{"compound": "TaW2Os", "space_group": "P4_2/mmc", "method": "DFT-r2SCAN", "volume [Å³/atom]": 16.0}